{"compound": "CdRbCl3", "space_group": "Pnma", "system": "missing rubidium atom (VRb)", "method": "r2SCAN+rVV10 with HSE06 band edges", "remark": "further charges may be stable", "E_ZPL (electron capture, initial charge 0) [eV]": 3.51, "lattice relaxation energy for electron capture by the 0 charge state [eV]": 1.61, "avg. phonon energy (e⁻ capture at q = 0) [meV]": 25, "Huang–Rhys factor (lower bound) for electron capture in the 0 charge state": 64.0, "classical barrier for electron capture by multiphonon emission at a center of charge 0 [eV]": 0.56, "PL peak position for radiative electron capture by the 0 charge state [eV]": 1.90}
{"compound": "Na2B12I12", "space_group": "P-1", "system": "missing boron atom (VB), site 2i at 0.31 0.52 0.04, in equilibrium with the phases into which the crystal would decompose", "method": "r2SCAN+rVV10 with HSE06 band edges", "E_f(q = +2, E_F = E_VBM) [eV]": 3.56, "E_f(q = +1, E_F = E_VBM) [eV]": 3.29, "E_f(q = 0, E_F = E_VBM) [eV]": 3.89, "E_f(q = -1, E_F = E_VBM) [eV]": 5.23, "E_f(q = -2, E_F = E_VBM) [eV]": 8.12, "E_f(q = -3, E_F = E_VBM) [eV]": 11.45}
{"compound": "BiB3O6", "space_group": "Pca21", "system": "interstitial Bi, in the growth that favours it most", "method": "r2SCAN with HSE06 band edges", "defect formation energy E^f for a mid-gap Fermi level [eV]": 7.32}
{"compound": "bixbyite In2O3", "system": "carbon–molybdenum complex (CO–MoIn)", "method": "r2SCAN meta-GGA", "remark": "a level of C_O–Mo_In may be missing", "lowest total energy found for defects 4.78 Å apart minus that of the nearest pair in the +1 charge state [eV]": 2.13, "lowest total energy found for defects 4.98 Å apart minus that of the nearest pair in the +1 charge state [eV]": 2.59}
{"compound": "Sr3AlAs3", "space_group": "Cmce", "system": "Mg on Al's site, in the growth that favours it most", "method": "r2SCAN+rVV10 with HSE06 band edges", "remark": "further charges may be stable", "E_f(q = 0, E_F = E_VBM) [eV]": 0.91, "E_f(q = -1, E_F = E_VBM) [eV]": 1.13}
{"compound": "SnCdF6", "space_group": "R-3", "system": "oxygen incorporated on the fluorine sublattice (OF), in the growth that favours it most", "method": "r2SCAN with HSE06 band edges", "E_f(q = +1, E_F = E_VBM) [eV]": 0.45, "E_f(q = 0, E_F = E_VBM) [eV]": 2.19, "E_f(q = -1, E_F = E_VBM) [eV]": 6.22}
{"compound": "clinopyroxene MgCaSi2O6 (010) surface", "system": "terminated by a half-occupied layer of O over Ca", "method": "r2SCAN meta-GGA", "specific surface energy [J/m^2]": 1.12}
{"compound": "Sn0.5Pt0.5O2", "space_group": "P42/mnm", "system": "random alloy", "method": "r2SCAN meta-GGA", "remark": "The cell didn't keep the structure that is given, since the atoms of one kind of site moved 0.13 Å together, so its values are those of a distorted form", "average Sn–O bond length [Å]": 2.05, "average Pt–O bond length [Å]": 2.02}
{"compound": "FeMnTe2", "space_group": "P-4m2", "method": "r2SCAN+rVV10", "size of the spin moment per manganese atom with spin-orbit interaction included [μB]": 3.98, "size of the spin moment per iron atom with spin-orbit interaction included [μB]": 3.21}
{"compound": "Zr0.938Co0.062O2", "space_group": "P21/c", "system": "random alloy", "method": "r2SCAN meta-GGA", "mean nearest-neighbour Zr–O distance [Å]": 2.16, "mean nearest-neighbour Co–O distance [Å]": 2.09}
{"compound": "Au3YSi2 (100) surface", "space_group": "C2/m", "system": "terminated by Au over Y", "method": "r2SCAN meta-GGA", "E_vac − E_F [eV]": 3.86}
{"compound": "olivine-type Mg2SiS4 (121) surface", "system": "terminated by S over 2 S, from the bulk band edges", "method": "r2SCAN meta-GGA", "CBM depth below vacuum [eV]": 3.39}
{"compound": "CuCa3Sr (001) surface", "space_group": "P21/m", "system": "terminated by Sr over Ca", "method": "r2SCAN meta-GGA", "outward relaxation of surface Sr atoms relative to the slab center [Å]": 0.00}
{"compound": "Sn2TeBr2", "space_group": "R-3m", "method": "r2SCAN+rVV10", "χ (monolayer) [eV]": 4.38, "layer thickness z_max − z_min from atomic coordinates [Å]": 7.05, "single-layer strain on separation from the parent crystal [%]": -0.3, "stacking period per layer in the parent crystal [Å]": 9.91, "shortest interatomic distance between layers [Å]": 3.85}
{"compound": "L12 Ir3Ti (111) surface", "system": "terminated by Ir3Ti over Ir3Ti", "method": "r2SCAN meta-GGA", "specific surface energy [J/m^2]": 2.72}
{"compound": "Zn0.75Mg0.25GeO3", "space_group": "R-3", "system": "random alloy", "method": "r2SCAN meta-GGA", "mixing enthalpy [meV per atom]": -0.8, "alloy interaction parameter [eV per shared site]": -0.021, "crystal density [g/cm^3]": 5.94, "relative volume deviation from Vegard's law [%]": 0.0}